According to DD-r2SCAN, the C(i) defect in baddeleyite (ZrO2) (net spin 1 μB at charge -1 and 0 μB at charge -2, in a metastable form at charge -2) (remark: one charge is never the lowest (negative U); the host also self-traps holes; such barriers missed their lab check, and real ones can be far lower) has a Marcus-theory energy barrier to hole capture, initial charge -2 of 1.76 eV.

According to HSE06, Sb on La's site in hexagonal La2O3 (P-3m1) (net spin 0 μB at charge +2 and 1 μB at charge +1, in a metastable form at charge +2) (remark: one charge is never the lowest (negative U); such barriers missed their lab check, and real ones can be far lower) has a Marcus barrier height for electron trapping at the defect with charge +2 of 0.53 eV.

According to DD-r2SCAN, the O(C) defect in diamond (C) (net spin 1 μB at charge +1 and 0 μB at charge 0) (remark: the spin is unsure; may be a broken-symmetry spin state; the carrier changes its orbital on the way; such barriers missed their lab check, and real ones can be far lower) has a Marcus barrier height for electron trapping at the defect with charge +1 of 1.67 eV.

At the HISS level, N on Si's site next to Pt on Si's site in diamond cubic Si (Fd-3m) (net spin 0 μB at charge +1 and 1 μB at charge 0) (remark: one charge is never the lowest (negative U); such barriers missed their lab check, and real ones can be far lower) shows a Marcus barrier height for electron trapping at the defect with charge +1 of 0.64 eV, a classical barrier for hole capture at charge state 0 (configuration-coordinate diagram) of 0.46 eV and a Marcus-theory energy barrier to hole capture, initial charge 0 of 0.48 eV.

At the HSE06 level, S on O's site next to Zr on Si's site in alpha-quartz SiO2 (P3221) (net spin 0 μB at charge +2 and 1 μB at charge +1, in a metastable form at charge +2) (remark: it has rearranged away from the named sites; a lower electronic state was found; one vibration describes it poorly; such barriers missed their lab check, and real ones can be far lower) shows a Marcus barrier height for electron trapping at the defect with charge +2 of 1.41 eV, a classical barrier for hole capture at charge state +1 (configuration-coordinate diagram) of 0.44 eV and a Marcus-theory energy barrier to hole capture, initial charge +1 of 0.32 eV.

According to HISS, the Ni(Al) defect in α-Al2O3 (R-3c, #167) (net spin 2 μB at charge -1 and 1 μB at charge -2) (remark: the carrier changes its orbital on the way; such barriers missed their lab check, and real ones can be far lower) has a Marcus barrier height for electron trapping at the defect with charge -1 of 0.01 eV.

According to HSE06, H(i)–W(Hf) in ordered Hf0.5Zr0.5O2 (Pc, #7) (net spin 1 μB at charge 0 and 2 μB at charge -1, in a metastable form at charge -1) (remark: the carrier changes its orbital on the way; the host also self-traps holes; such barriers missed their lab check, and real ones can be far lower) has a Marcus-theory energy barrier to hole capture, initial charge -1 of 1.28 eV.

At the r2SCAN level, C on O's site in MgO (Fm-3m) (net spin 0 μB at charge +6 and 1 μB at charge +5) (remark: it has rearranged away from the named sites; one charge is never the lowest (negative U); an unsure charge correction; one charge would lose its carrier to a band; the carrier changes its orbital on the way; from an extrapolated curve; such barriers missed their lab check, and real ones can be far lower) shows a Marcus barrier height for electron trapping at the defect with charge +6 of 2.36 eV and a Marcus-theory energy barrier to hole capture, initial charge +5 of 1.09 eV.

According to HSE06, the C(Al) defect in AlN (net spin 0 μB at charge -1 and 1 μB at charge -2, in a metastable form at charge -1) (remark: it has rearranged away from the named sites; one charge is never the lowest (negative U); the carrier changes its orbital on the way; one vibration describes it poorly; from an extrapolated curve; such barriers missed their lab check, and real ones can be far lower) has a Marcus barrier height for electron trapping at the defect with charge -1 of 0.33 eV.

According to HISS, the V(Ti) defect in rutile TiO2 (P42/mnm, #136) (net spin 1 μB at charge -3 and 0 μB at charge -4) (remark: one charge is never the lowest (negative U); depends on the cell's size; from an extrapolated curve; such barriers missed their lab check, and real ones can be far lower) has a Marcus barrier height for electron trapping at the defect with charge -3 of 0.32 eV.

At the HSE06 level, the K(Ga) defect in monoclinic Ga2O3 (on the Ga site with 4 O neighbours at a mean 1.84 Å, net spin 4 μB at charge +2 and 3 μB at charge +1, in a metastable form at charge +1) (remark: the same atoms are lower as another defect; the spin is unsure; the host also self-traps holes; from an extrapolated curve; such barriers missed their lab check, and real ones can be far lower) shows a Marcus-theory energy barrier to hole capture, initial charge +1 of 0.14 eV.

According to HSE06, V(N)–As(N) in GaN (net spin 0 μB at charge +3 and 1 μB at charge +2, in a metastable form at charge +2) (remark: one charge is never the lowest (negative U); such barriers missed their lab check, and real ones can be far lower) has a Marcus barrier height for electron trapping at the defect with charge +3 of 0.95 eV, a classical barrier for hole capture at charge state +2 (configuration-coordinate diagram) of 0.02 eV and a Marcus-theory energy barrier to hole capture, initial charge +2 of 0.03 eV.

According to HSE06, H(i)–V(Zn) in ZnO (net spin 1 μB at charge 0 and 0 μB at charge -1) (remark: from an extrapolated curve; such barriers missed their lab check, and real ones can be far lower) has a Marcus barrier height for electron trapping at the defect with charge 0 of 0.48 eV, a classical barrier for hole capture at charge state -1 (configuration-coordinate diagram) of 0.01 eV and a Marcus-theory energy barrier to hole capture, initial charge -1 of 0.00 eV.

At the r2SCAN level, Si on Hf's site next to W on Hf's site in monoclinic HfO2 (P21/c) (net spin 1 μB at charge -1 and 2 μB at charge -2, in a metastable form at charge -1) (remark: may be a broken-symmetry spin state; the carrier changes its orbital on the way; the host also self-traps holes; such barriers missed their lab check, and real ones can be far lower) shows a Marcus-theory energy barrier to hole capture, initial charge -2 of 2.12 eV.

At the r2SCAN level, the C(i) defect in 3C-SiC (F-43m, #216) (net spin 0 μB at charge +2 and 1 μB at charge +1) (remark: the carrier changes its orbital on the way; such barriers missed their lab check, and real ones can be far lower) shows a Marcus barrier height for electron trapping at the defect with charge +2 of 0.15 eV, a classical barrier for hole capture at charge state +1 (configuration-coordinate diagram) of 0.03 eV and a Marcus-theory energy barrier to hole capture, initial charge +1 of 0.03 eV.

At the HSE06 level, the Hg(Ge) defect in rutile GeO2 (net spin 2 μB at charge 0 and 1 μB at charge -1) (remark: such barriers missed their lab check, and real ones can be far lower) shows a Marcus barrier height for electron trapping at the defect with charge 0 of 0.49 eV, a classical barrier for hole capture at charge state -1 (configuration-coordinate diagram) of 0.26 eV and a Marcus-theory energy barrier to hole capture, initial charge -1 of 0.21 eV.